Simulation summary

Within r2SCAN+rVV10, amorphous Ga39In34Sn27 oxide (remark: a learned potential made the glass) is found to have a density (d) of 6.285 g/cm3, a Young modulus of 119 GPa, an average cation coordination of 5.36, a mean nearest-neighbour bond distance of 2.040 Å and an E_form of -1.86 eV per atom.

Within r2SCAN+rVV10, non-crystalline aluminum scandium oxide (Sc/(Al+Sc) = 0.28) (remark: a learned potential made the glass) is found to have a density (d) of 3.359 g/cm3, a Young modulus of 151 GPa, an average cation coordination of 4.99, a mean nearest-neighbour bond distance of 1.913 Å and an E_form of -3.38 eV per atom.

Within r2SCAN+rVV10, non-crystalline Si₀.₇₁P₀.₂₉Ox (remark: a learned potential made the glass) is found to have a density (d) of 2.339 g/cm3, a Young modulus of 63.8 GPa, an average cation coordination of 4.04, a mean nearest-neighbour bond distance of 1.601 Å and an E_form of -2.73 eV per atom.

Within r2SCAN+rVV10, non-crystalline HfMgLaOx (Hf:Mg:La = 76:19:5) (remark: a learned potential made the glass) is found to have a density (d) of 8.508 g/cm3, a Young modulus of 140 GPa, an average cation coordination of 6.22, a mean nearest-neighbour bond distance of 2.118 Å and an E_form of -3.63 eV per atom.

Within r2SCAN+rVV10, amorphous In51Sn28Si21 oxide (remark: a learned potential made the glass) is found to have a density (d) of 5.796 g/cm3, a Young modulus of 99.9 GPa, an average cation coordination of 5.30, a mean nearest-neighbour bond distance of 2.040 Å and an E_form of -2.04 eV per atom.

Within r2SCAN+rVV10, amorphous Zn69Ge20Al11 oxide (remark: a learned potential made the glass) is found to have a density (d) of 5.020 g/cm3, a Young modulus of 88.2 GPa, an average cation coordination of 4.25, a mean nearest-neighbour bond distance of 1.924 Å and an E_form of -1.81 eV per atom.

non-crystalline Zr-Sr-Si-O-N (cation ratio Zr:Sr:Si = 58:34:8, N/(N+O) = 0.12) was studied in r2SCAN+rVV10 (remark: a learned potential made the glass), where its density (d) equals 4.801 g/cm3, its Young modulus equals 90.7 GPa, its average cation coordination equals 6.02, its mean nearest-neighbour bond distance equals 2.283 Å and its E_form equals -3.23 eV per atom.

Within r2SCAN+rVV10, non-crystalline As–Te (45 at.% As and 55 at.% Te) (remark: a learned potential made the glass) is found to have a density (d) of 5.372 g/cm3, a Young modulus of 19.3 GPa, an average atomic coordination of 2.50, a mean nearest-neighbour bond distance of 2.643 Å and an E_form of 0.118 eV per atom.

Within r2SCAN+rVV10, non-crystalline Hf₀.₄₅Y₀.₃₁La₀.₂₄Ox (remark: a learned potential made the glass) is found to have a density (d) of 7.470 g/cm3, a Young modulus of 129 GPa, an average cation coordination of 6.56, a mean nearest-neighbour bond distance of 2.270 Å and an E_form of -3.80 eV per atom.

amorphous Zn43In30Ga27 oxide was studied in r2SCAN+rVV10 (remark: a learned potential made the glass), where its density (d) equals 6.001 g/cm3, its Young modulus equals 110 GPa, its average cation coordination equals 4.77, its mean nearest-neighbour bond distance equals 2.027 Å and its E_form equals -1.76 eV per atom.

Within r2SCAN+rVV10, non-crystalline Al₀.₅₂Lu₀.₄Zr₀.₀₈Ox (remark: a learned potential made the glass) is found to have a density (d) of 6.105 g/cm3, a Young modulus of 135 GPa, an average cation coordination of 5.30, a mean nearest-neighbour bond distance of 2.040 Å and an E_form of -3.48 eV per atom.

amorphous iron-phosphorus (75 at.% Fe and 25 at.% P) was studied in r2SCAN (remark: a learned potential made the glass), where its density (d) equals 7.026 g/cm3, its average atomic coordination equals 12.1, its mean nearest-neighbour bond distance equals 2.551 Å and its E_form equals -0.150 eV per atom.

amorphous Ge36Sb16Te31Se17 was studied in r2SCAN+rVV10 (remark: a learned potential made the glass), where its density (d) equals 5.407 g/cm3, its Young modulus equals 26.2 GPa, its average atomic coordination equals 2.94, its mean nearest-neighbour bond distance equals 2.666 Å and its E_form equals -0.000163 eV per atom.

Within r2SCAN+rVV10, amorphous B54Si31Na15 oxide (remark: a learned potential made the glass) is found to have a density (d) of 2.118 g/cm3, a Young modulus of 36.8 GPa, an average cation coordination of 3.76, a mean nearest-neighbour bond distance of 1.686 Å and an E_form of -2.66 eV per atom.

non-crystalline Si₀.₆₉La₀.₁₂Al₀.₁P₀.₀₉Ox was studied in r2SCAN+rVV10 (remark: a learned potential made the glass), where its density (d) equals 2.812 g/cm3, its Young modulus equals 63.5 GPa, its average cation coordination equals 4.33, its mean nearest-neighbour bond distance equals 1.789 Å and its E_form equals -3.03 eV per atom.

Within r2SCAN+rVV10, amorphous Si20Ge18Te62 (remark: a learned potential made the glass) is found to have a density (d) of 4.760 g/cm3, a Young modulus of 20.3 GPa, an average atomic coordination of 2.74, a mean nearest-neighbour bond distance of 2.584 Å and an E_form of 0.0272 eV per atom.

Within r2SCAN+rVV10, amorphous Hf37Zr37Ta26 oxide (remark: a learned potential made the glass) is found to have a density (d) of 7.630 g/cm3, a Young modulus of 125 GPa, an average cation coordination of 6.35, a mean nearest-neighbour bond distance of 2.091 Å and an E_form of -3.50 eV per atom.

Within r2SCAN, a-Co–Ta–Fe–B (43 at.% Co, 19 at.% Ta, 17 at.% Fe and 21 at.% B) (remark: a learned potential made the glass) is found to have a density (d) of 10.65 g/cm3, an average atomic coordination of 12.0, a mean nearest-neighbour bond distance of 2.511 Å and an E_form of -0.0574 eV per atom.

Within r2SCAN+rVV10, amorphous Si50B44Al6 oxide (remark: a learned potential made the glass) is found to have a density (d) of 2.076 g/cm3, a Young modulus of 46.9 GPa, an average cation coordination of 3.56, a mean nearest-neighbour bond distance of 1.533 Å and an E_form of -2.79 eV per atom.

Within r2SCAN+rVV10, non-crystalline zirconium silicon oxide (Si/(Zr+Si) = 0.49) (remark: a learned potential made the glass) is found to have a density (d) of 3.820 g/cm3, a Young modulus of 94.3 GPa, an average cation coordination of 5.07, a mean nearest-neighbour bond distance of 1.924 Å and an E_form of -3.27 eV per atom.

non-crystalline Hf-Zr-Y-O-N (cation ratio Hf:Zr:Y = 44:35:21, N/(N+O) = 0.08) was studied in r2SCAN+rVV10 (remark: a learned potential made the glass), where its density (d) equals 7.238 g/cm3, its Young modulus equals 141 GPa, its average cation coordination equals 6.37, its mean nearest-neighbour bond distance equals 2.165 Å and its E_form equals -3.56 eV per atom.

non-crystalline Ge–Si–Se (45 at.% Ge, 16 at.% Si and 39 at.% Se) was studied in r2SCAN+rVV10 (remark: a learned potential made the glass), where its density (d) equals 4.371 g/cm3, its Young modulus equals 42.4 GPa, its average atomic coordination equals 3.22, its mean nearest-neighbour bond distance equals 2.425 Å and its E_form equals -0.0908 eV per atom.

Within r2SCAN+rVV10, non-crystalline Si-Al-O-N (cation ratio Si:Al = 87:13, N/(N+O) = 0.87) (remark: a learned potential made the glass) is found to have a density (d) of 3.033 g/cm3, a Young modulus of 239 GPa, an average cation coordination of 4.02, a mean nearest-neighbour bond distance of 1.747 Å and an E_form of -1.32 eV per atom.

non-crystalline SiZnOx (Si:Zn = 93:7) was studied in r2SCAN+rVV10 (remark: a learned potential made the glass), where its density (d) equals 2.329 g/cm3, its Young modulus equals 62.4 GPa, its average cation coordination equals 3.93, its mean nearest-neighbour bond distance equals 1.630 Å and its E_form equals -2.90 eV per atom.

Within r2SCAN+rVV10, non-crystalline Si₀.₆₄Ca₀.₂₄Al₀.₀₇Zn₀.₀₅Ox (remark: a learned potential made the glass) is found to have a density (d) of 2.656 g/cm3, a Young modulus of 70.1 GPa, an average cation coordination of 4.46, a mean nearest-neighbour bond distance of 1.892 Å and an E_form of -3.04 eV per atom.

non-crystalline AlLuSiOx (Al:Lu:Si = 83:12:5) was studied in r2SCAN+rVV10 (remark: a learned potential made the glass), where its density (d) equals 4.001 g/cm3, its Young modulus equals 143 GPa, its average cation coordination equals 4.71, its mean nearest-neighbour bond distance equals 1.869 Å and its E_form equals -3.27 eV per atom.

Within r2SCAN+rVV10, non-crystalline YZrOx (Y:Zr = 78:22) (remark: a learned potential made the glass) is found to have a density (d) of 5.114 g/cm3, a Young modulus of 103 GPa, an average cation coordination of 6.08, a mean nearest-neighbour bond distance of 2.249 Å and an E_form of -3.78 eV per atom.

Within r2SCAN+rVV10, amorphous Ge47S28Se25 (remark: a learned potential made the glass) is found to have a density (d) of 4.088 g/cm3, a Young modulus of 28.3 GPa, an average atomic coordination of 2.91, a mean nearest-neighbour bond distance of 2.405 Å and an E_form of -0.163 eV per atom.

Within r2SCAN+rVV10, non-crystalline Sn₀.₃Ga₀.₂₉In₀.₂₉Zn₀.₁₂Ox (remark: a learned potential made the glass) is found to have a density (d) of 6.346 g/cm3, a Young modulus of 113 GPa, an average cation coordination of 5.29, a mean nearest-neighbour bond distance of 2.048 Å and an E_form of -1.82 eV per atom.

Within a learned potential, non-crystalline Al-Si-La-O-N (cation ratio Al:Si:La = 43:40:17, N/(N+O) = 0.32) is found to have a mass per unit volume of 3.635 g/cm3, an atomic density (N) of 78.26 atoms/nm³ and a mean coordination of the cations of 4.643.

Within r2SCAN+rVV10, non-crystalline Sn₀.₅₁Al₀.₁₉Si₀.₁₉In₀.₁₁Ox (remark: a learned potential made the glass) is found to have a density (d) of 5.314 g/cm3, a Young modulus of 124 GPa, an average cation coordination of 5.32, a mean nearest-neighbour bond distance of 1.977 Å and an E_form of -2.20 eV per atom.

Within r2SCAN+rVV10, non-crystalline Ge–Te–Se–S (26 at.% Ge, 11 at.% Te, 45 at.% Se and 18 at.% S) (remark: a learned potential made the glass) is found to have a density (d) of 3.973 g/cm3, a Young modulus of 14.7 GPa, an average atomic coordination of 2.52, a mean nearest-neighbour bond distance of 2.371 Å and an E_form of -0.165 eV per atom.